When Ge with 50% Si, doped with 10^19.5 cm⁻³ Ga, grown at 850 °C is calculated with VASP (PBEsol), the log₁₀ of the free-hole density nh in cm⁻³ is 19.50 and the dopant chemical potential relative to saturation is -0.444 eV.

We ran VASP (PBEsol with hybrid band edges) on Ge:Ga ([Ga] = 10^20.55 cm⁻³) grown at 900 °C and found that its log₁₀ of the free-hole density nh in cm⁻³ is 20.55 and its acceptor ionisation energy is 0.00817 eV.

When InP, doped with 10^19.3 cm⁻³ Zn, grown at 720 °C with anion share 0.9 and 10^−1 bar of hydrogen, annealed at 550 °C is calculated with our DFT code (r²SCAN), the log₁₀ of the free-hole density nh in cm⁻³ is 19.30, the acceptor ionisation energy is 0.0331 eV, the decimal logarithm of the compensation charge density in cm⁻³ is 16.05 and the dopant chemical potential relative to saturation is 0.296 eV.

We ran VASP (PBEsol with hybrid band edges) on (Cd, O)-codoped GaSe (10^17.25 and 10^16 cm⁻³, respectively) grown at 710 °C and an anion share of 1 and found that its log₁₀ of the free-hole density nh in cm⁻³ is 16.38, its acceptor ionisation energy is 0.177 eV, its decimal logarithm of the compensation charge density in cm⁻³ is 16.46 and its dopant chemical potential relative to saturation is 0.0405 eV.

When zinc-doped GaSb with a dopant concentration of 10^20.03 cm⁻³, annealed at 400 °C after growth at 400 °C, an anion share of 0.85 and a hydrogen partial pressure of 10^−3 bar is calculated with HSE (33% exact exchange) defect energies in mass action, the log₁₀ of the free-hole density nh in cm⁻³ is 20.03 and the dopant chemical potential relative to saturation is -0.124 eV.

We ran VASP (PBEsol with hybrid band edges) on 10^19.3 cm⁻³ Na-doped SnSe from growth at 400 °C and anion share 1 and found that its log₁₀ of the free-hole density nh in cm⁻³ is 19.30, its acceptor ionisation energy is 0.00163 eV and its dopant chemical potential relative to saturation is -0.143 eV.

We ran our DFT code (r²SCAN) on a 4H-SiC crystal grown at 1400 °C (anion share 1) with Al incorporated at 10^17 cm⁻³ and found that its log₁₀ of the free-hole density nh in cm⁻³ is 16.73 and its dopant chemical potential relative to saturation is -1.55 eV.

We ran VASP (PBEsol) on 10^19.8 cm⁻³ Be-doped GaAs from growth at 900 °C and anion share 0.5 and found that its log₁₀ of the free-hole density nh in cm⁻³ is 19.80, its decimal logarithm of the compensation charge density in cm⁻³ is 14.69 and its dopant chemical potential relative to saturation is -0.573 eV.

We ran VASP (PBEsol) on germanium-doped GaSb containing 40 mol% AlSb, with a dopant concentration of 10^19.1 cm⁻³, after growth in 10^−3 bar of hydrogen at 520 °C and anion share 0 followed by annealing at 350 °C and found that its log₁₀ of the free-hole density nh in cm⁻³ is 19.10, its log10 of the solid solubility limit in atoms/cm³ is 20.39 and its dopant chemical potential relative to saturation is -0.420 eV.

We ran VASP (PBEsol with hybrid band edges) on (P, S)-codoped ZnTe (10^18.8 and 10^17.5 cm⁻³, respectively) grown at 900 °C and an anion share of 0.1 and found that its log₁₀ of the free-hole density nh in cm⁻³ is 18.78, its decimal logarithm of the compensation charge density in cm⁻³ is 17.43 and its dopant chemical potential relative to saturation is -0.224 eV.

We ran VASP (PBEsol with hybrid band edges) on SnSe, doped with 10^20 cm⁻³ Na and 10^19.4 cm⁻³ Pb, grown at 300 °C with anion share 1 and found that its log₁₀ of the free-hole density nh in cm⁻³ is 20.00, its decimal logarithm of the compensation charge density in cm⁻³ is 15.98, its log10 of the solid solubility limit in atoms/cm³ is 19.42 and its dopant chemical potential relative to saturation is 0.163 eV.

When 10^20.7 cm⁻³ Ta-doped WSe2 from growth at 400 °C and anion share 0.55 is calculated with our DFT code (r²SCAN), the log₁₀ of the free-hole density nh in cm⁻³ is 20.70, the acceptor ionisation energy is 0.0911 eV and the dopant chemical potential relative to saturation is 0.159 eV.

We ran VASP (PBEsol with hybrid band edges) on zinc-doped GaP with a dopant concentration of 10^18.1 cm⁻³, annealed at 500 °C after growth at 1000 °C, an anion share of 0 and a hydrogen partial pressure of 10^−2 bar and found that its log₁₀ of the free-hole density nh in cm⁻³ is 17.98, its decimal logarithm of the compensation charge density in cm⁻³ is 14.62, its log10 of the solid solubility limit in atoms/cm³ is 19.00 and its dopant chemical potential relative to saturation is -0.424 eV.

When 10^19.8 cm⁻³ Nb-doped WS2 from growth at 1100 °C and anion share 0.76 is calculated with HSE06 defect energies with mass action, the log₁₀ of the free-hole density nh in cm⁻³ is 18.73, the log10 of the solid solubility limit in atoms/cm³ is 20.63 and the dopant chemical potential relative to saturation is -0.671 eV.

We ran HSE (33% exact exchange) defect energies in mass action on beryllium-doped GaAs containing 25 mol% AlAs, with a dopant concentration of 10^18.6 cm⁻³, after growth in 10^−1 bar of hydrogen at 850 °C and anion share 0.65 followed by annealing at 400 °C and found that its log₁₀ of the free-hole density nh in cm⁻³ is 18.59 and its dopant chemical potential relative to saturation is -0.528 eV.

We ran VASP (PBEsol) on 4H-SiC, doped with 10^18.6 cm⁻³ Al, grown at 1600 °C with anion share 1 and found that its log₁₀ of the free-hole density nh in cm⁻³ is 17.91, its decimal logarithm of the compensation charge density in cm⁻³ is 12.53 and its dopant chemical potential relative to saturation is -0.973 eV.

When CuI, doped with 10^15.1 cm⁻³ Zn, grown at 350 °C with anion share 1 is calculated with HSE (33% exact exchange) defect energies in mass action, the log₁₀ of the free-hole density nh in cm⁻³ is 20.75.